{"compound": "Zn2Pb2S3Te", "space_group": "Pm", "method": "DFT (PBEsol)", "transverse speed of sound in a polycrystal [km/s]": 1.475, "elastic Debye temperature [K]": 167.8}